{"compound": "V-substituted Si (Fd-3m, dopant site fraction 3.12%, dopant density 1.5×10²¹ cm⁻³)", "system": "periodic array of neutral dopants, at the undoped r2SCAN lattice", "method": "r2SCAN meta-GGA", "remark": "not checked against measurements", "computed strain-only band gap change ΔEg on doping [eV]": 0.018}
{"compound": "0.781 at.% Se-substituted Ge (Fd-3m, impurity density 3.4×10²⁰ cm⁻³)", "system": "periodic array of neutral dopants, at the undoped r2SCAN lattice", "method": "r2SCAN meta-GGA", "remark": "not checked against measurements", "computed strain-only band gap change ΔEg on doping [eV]": -0.016}
{"compound": "0.781 at.% Zn-substituted Si (Fd-3m, impurity density 3.9×10²⁰ cm⁻³)", "system": "periodic array of neutral dopants, at the undoped r2SCAN lattice", "method": "r2SCAN meta-GGA", "remark": "not checked against measurements", "computed strain-only band gap change ΔEg on doping [eV]": 0.001}
{"compound": "F-43m AlP containing 7.6×10²⁰ cm⁻³ of Si_P defects (3.12% of P sites)", "system": "periodic array of neutral dopants, at the undoped r2SCAN lattice, site symmetry -43m", "method": "r2SCAN meta-GGA", "remark": "not checked against measurements; another form is close in energy, and other methods may prefer it", "computed strain-only band gap change ΔEg on doping [eV]": 0.008}